Calculated properties

We ran optB88-vdW//rev-vdW-DF2 on the reaction AlCl3F* → AlCl3* + F* on Al/Rh-terminated RhAl(110) (remark: the same calculation in rev-vdW-DF2 missed its lab check; only an estimate, as no saddle converged) and found that its barrier height from the adsorbed reactant to the transition state is 1.36 eV.
We ran HSE06 (relaxed in HSE06) on substitutional F on the O site in amorphous In-Ga-O (In:Ga = 2:1) (at an O site originally bonded to In at 2.16 Å, In at 2.17 Å, In at 2.25 Å, In at 2.30 Å, Fermi level at the conduction band minimum, against ½F2 and ½O2) (remark: a learned potential made the glass; not checked against measurements; one site in one model; may include the glass's own relaxation; includes a lasting rearrangement of the glass) and found that its E^f (q = -1) is 1.40 eV.
We ran r2SCAN+rVV10 on the reaction Si-H + H2O → Si-OH + H2 of one molecule with one Si-H bond in hydrogenated amorphous silicon carbonitride (a-SiCN:H, 21 at.% H, Si$_{46}$N$_{32}$C$_{26}$H$_{28}$ cell) (at one 1.49 Å bond picked for a low transition state and for a low product, with the attacked Si bonded to 1 H and 3 N, and the leaving H to 1 Si, at the transition state) (remark: the glass is a bond-switching model) and found that its imag. freq. (rest of host fixed) is 1016 cm^-1, its separation between the Si under attack and the departing H is 1.70 Å, its distance between the attacked Si and the O of the molecule is 1.87 Å, its d(O_molecule–H_transferred) is 1.12 Å and its distance between the leaving H and the transferred H is 1.16 Å.
We ran ωB97M-V//ωB97X-D3(BJ) on gaseous Ir(MeCp)(chd) (name: (1,3-cyclohexadiene)(methylcyclopentadienyl)iridium) and found that its carbon 2p content of the orbital vacated by vertical electron removal is 51 %, its iridium 5d content of the orbital vacated by vertical electron removal is 40 % and its r$_{rms}$ (ionized orbital, vertical ionization) is 2.0 Å.
When the Σ29(520)[001] symmetric tilt GB in fcc Cu is calculated with RPBE (remark: the same calculation in r2SCAN missed its lab check), the grain boundary energy is 0.858 J/m^2.
We ran PBEsol ΔSCF on r2SCAN+rVV10 geometries on a C atom (in C2H7AlN; bonded to 3 H and C) of the adsorbed product of the step N-AlEt2* + NH3 → N-AlEt(NH2)* + C2H6 (earlier: AlEt3 monomer binds at N-H and loses Et as C2H6) on (10$\bar{1}$0) surface of AlN with one NH$_{2}$ group bound to each outermost aluminum atom and one hydrogen atom to each outermost nitrogen atom (coverage 1.08 per nm²) (remark: not checked against measurements; the product may have lower forms) and found that its C 1s binding energy shift relative to C bonded to 3 H and C in gas-phase AlEt3 is -1.24 eV.
When a chromium-for-lithium substitution in ferroelectric lithium metaniobate (in the growth that favours it most, with chemical potentials relative to the elements of -0.8 eV for Cr and -2 eV for Li) is calculated with r2SCAN with HSE06 band edges (remark: not checked against measurements), the defect formation energy of the +4 charge state for E$_{F}$ at the valence band edge is -11.05 eV, the defect formation energy of the +3 charge state for E$_{F}$ at the valence band edge is -9.60 eV, the defect formation energy of the +2 charge state for E$_{F}$ at the valence band edge is -7.72 eV and the defect formation enthalpy with the Fermi energy at midgap is -2.69 eV.
We ran LDA on r2SCAN+rVV10 geometries on a free-standing (001) film of 3 cation layers cut from polar orthorhombic (Pca21) HfO2 (polar axis c, with 1 × (F⁻ added on the positive face and O replaced by F on the negative face) per 26 Å² cell) (remark: not checked against measurements) and found that its specific surface energy (mean of both faces, relative to the crystal and free HF and H2O at 0 K) is 1.23 J/m^2, its relative energy ΔE with the bulk m-phase (P21/c) and isolated HF and H$_{2}$O at 0 K as reference states is 720.2 meV per cation, its relative energy of the parent bulk polymorph, referenced to bulk monoclinic P21/c is 48.6 meV per cation, its energy change ΔE on adding charges to the faces of the bare film by uptake of HF and loss of H$_{2}$O (per pair, negative when favoured) is -4.313 eV and its vacuum level difference between the polar faces (positive minus negative) is -1.26 eV.